Simulation summary

formula  case  functional  remark  result
V_O defect in the interface region of SiO$_2$ on Si(001)  0.0 Å into the Si from interface 1, total charge 0, reaction: among the atoms of Si-Si + HCl, a step that breaks Si-Si and Cl-H and forms Si-H, Si-H and Si-Cl  r2SCAN+rVV10  one path at one site in one model; not checked against measurements  initial-state energy relative to the isolated neutral site and gas-phase HCl 0.37 eV; E$_{FS}$ relative to neutral site + HCl(g) 0.93 eV
O vacancy close to the interface of polar 4H-SiC surfaces with nitrided SiO$_2$  0.4 Å into the amorphous SiO2 from interface 1, the Si face, (0001), of 4H-SiC against nitrided SiO2, total charge 0, reaction: Si-Si + HCl → Si-Cl + H-Si  RPBE  one path at one site in one model; may include a change elsewhere in the stack; not checked against measurements  initial-state energy relative to the isolated neutral site and gas-phase HCl 0.85 eV; transition-state energy, E$_{TS}$, with the bare neutral site and HCl in the gas phase as the energy zero 1.73 eV; E$_{FS}$ relative to neutral site + HCl(g) 0.13 eV